First-principles data

Al₆TaTi₅ (space group Cmmm, no. 65), zirconium substitutional on titanium (ZrTi) (next to 8 Al, 1 Ta and 3 Ti), 1 out of 15 / r2SCAN+D3(BJ)-ATM / substitution energy: 0.13 eV
Ga₈P₇As (space group Fmm2, no. 42), germanium substitutional on phosphorus (GeP) (site 3 of 3), 1 out of 14 / SevenNet-0 (machine-learned potential) / substitution energy: 0.87 eV
L12 Pd₃Fe, aluminum substitutional on iron (AlFe), 1 out of 8 / r2SCAN / substitution energy: -1.77 eV
Y₆Sb₅Se (space group C2/m, no. 12), arsenic substitutional on antimony (AsSb) (site 2 of 3), 1 out of 15 / HSE06 (remark: doubtful: it includes the strain energy of another functional's geometry) / substitution energy: -0.71 eV
CuBa₂O₃ (space group Immm, no. 71), fluorine substitutional on oxygen (FO) (next to 2 Cu), 1 out of 15 / PBEsol / substitution energy: -1.48 eV
BaYB12 (space group Fm-3m), La substituting for Ba, 1 in 4 / LDA (remark: doubtful: it includes the strain energy of another functional's geometry) / substitution energy: -0.86 eV
Ti₅WC₄Si₂ (space group P3m1, no. 156), bismuth substitutional on silicon (BiSi) (next to 6 Ti), 1 out of 8 / SevenNet-0 (machine-learned potential) / substitution energy: 0.85 eV
Cd6S5Se (space group P2/m), P substituting for Se, 1 in 4 / r2SCAN+D4 / substitution energy: 2.25 eV
GeSe₂ (space group I4̄2d, no. 122), tellurium substitutional on selenium (TeSe), 1 out of 32 / r2SCAN / substitution energy: 0.49 eV
Al₂Rh₄FeMn (space group P4/mmm, no. 123), magnesium substitutional on manganese (MgMn), 1 out of 4 / PBEsol / substitution energy: -0.80 eV
3R graphite (C), substitutional chlorine (ClC), 1 out of 50 / HSE06 (remark: doubtful: it includes the strain energy of another functional's geometry) / substitution energy: 8.98 eV
ZnHgCdS₃ (space group Pmm2, no. 25), indium substitutional on zinc (InZn) (site 2 of 2), 1 out of 4 / PET-OMat-S (machine-learned potential) / substitution energy: 0.65 eV
Nb₅Ba₂O₉ (space group P4/mmm, no. 123), fluorine substitutional on oxygen (FO) (site 4 of 4), 1 out of 18 / PBEsol / substitution energy: 1.25 eV
MgAgSe2O6 (space group C2/m), I substituting for Se, 1 in 6 / mBEEF (remark: doubtful: it includes the strain energy of another functional's geometry) / substitution energy: 1.43 eV
Cu₃AsS₄ (space group P4̄3m, no. 215), cadmium substitutional on arsenic (CdAs), 1 out of 4 / r2SCAN / substitution energy: -0.94 eV
tetragonal InAgSe₂, molybdenum substitutional on indium (MoIn), 1 out of 8 / SevenNet-l3i5 (machine-learned potential) / substitution energy: 1.92 eV
chalcopyrite-type ZnGeP₂, boron substitutional on germanium (BGe), 1 out of 8 / r2SCAN / substitution energy: 0.94 eV
AlGdO₃ perovskite, zinc substitutional on aluminum (ZnAl), 1 out of 8 / PBEsol / substitution energy: 6.34 eV
La₂GeI₂, selenium substitutional on iodine (SeI) in a sheet, 1 out of 14 / LDA (remark: doubtful: it includes the strain energy of another functional's geometry) / substitution energy: 0.99 eV
PtNb₂Si₂ (space group P4/mbm, no. 127), gold substitutional on platinum (AuPt), 1 out of 6 / MACE-MPA-0 (machine-learned potential) / substitution energy: 1.45 eV
A15 Mo3Ge (space group Pm-3n), Rh substituting for Mo, 1 in 24 / r2SCAN-L (remark: doubtful: it includes the strain energy of another functional's geometry) / substitution energy: 0.67 eV
AuI (space group Cmcm, no. 63), sulfur substitutional on iodine (SI), 1 out of 16 / optB88-vdW (remark: doubtful: it includes the strain energy of another functional's geometry) / substitution energy: 0.98 eV
B-V₂O₅, bismuth substitutional on vanadium (Bi_V), 1 out of 8 / r2SCAN+SOC / substitution energy: 6.70 eV
YPtP (space group P-6m2), Hf substituting for Y, 1 in 12 / HSE06 (remark: doubtful: it includes the strain energy of another functional's geometry) / substitution energy: 1.27 eV
TiS₃ (space group P2₁/m, no. 11), yttrium substitutional on titanium (YTi), 1 out of 8 / SevenNet-l3i5+D3(BJ) (machine-learned potential) / substitution energy: -0.70 eV
In₅AgAuNi₅ (space group Cm, no. 8), copper substitutional on nickel (CuNi) (site 1 of 3), 1 out of 15 / PBEsol / substitution energy: 0.26 eV
Ni₂CaBaSi₂ (space group P4mm, no. 99), potassium substitutional on barium (KBa), 1 out of 4 / TM (remark: doubtful: it includes the strain energy of another functional's geometry) / substitution energy: 1.27 eV
Pt₂Hf₂S₃Se₅ (space group P3m1, no. 156), scandium substitutional on hafnium (ScHf) (site 2 of 2), 1 out of 8 / vdW-DF-C09 (remark: doubtful: it includes the strain energy of another functional's geometry) / substitution energy: -0.44 eV
Ba2AgZn4Al3 (space group P-4m2), Cd substituting for Ag, 1 in 4 / r2SCAN+rVV10 / substitution energy: -0.07 eV
V₃CaSb₄ (space group Fmmm, no. 69), niobium substitutional on vanadium (Nb_V) (site 1 of 2), 1 out of 12 / WC (remark: doubtful: it includes the strain energy of another functional's geometry) / substitution energy: -0.07 eV
Cu₃Pd₂ (space group C2/m, no. 12), gold substitutional on palladium (AuPd), 1 out of 12 / PBEsol / substitution energy: 0.10 eV
ZrTiTe4 (space group P2/m), Bi substituting for Te (next to 1 Ti and 2 Zr), 1 in 16 / MACE-MPA-0 (machine-learned potential) (remark: doubtful: it includes the strain energy of another functional's geometry) / substitution energy: 1.25 eV